BiNiTiO5 (space group P-1) by r2SCAN => largest single-site spin moment (m_max) 0.970 μ_B
Rb2VCrF8 (space group P2/c) by PBE+U => ΔEf -3.16 eV per atom
MgCdZn4O6 (space group P2/m), biaxially strained by +1.6% in the (001) plane, cell otherwise fixed by r2SCAN => conduction-band effective mass 0.21 m0
Ca2AuN (space group Fm-3m) by PBEsol => ΔEf -0.27 eV per atom
Heusler Co2MnSi, lattice parameters set to Co2MnGa values by LDA => K0 225 GPa
Li3Hg (space group Pm-3m) by PBEsol => second-order elastic constant C44 22.47 GPa, Poisson's ratio (Voigt–Reuss–Hill average) 0.284, speed of sound (longitudinal, polycrystalline) 2.905 km/s, transverse sound velocity vt of the polycrystalline aggregate 1.595 km/s, θD from the mean sound velocity 205.6 K
Li6CO (space group P-6m2) by PBEsol => ΔEf -0.38 eV per atom
Sr2CaO3 (space group P-3m1), +2.4% (0001) biaxial strain by revPBE+D3 (remark: without LO-TO splitting) => maximum zone-center phonon frequency (no LO-TO splitting) 450 cm⁻¹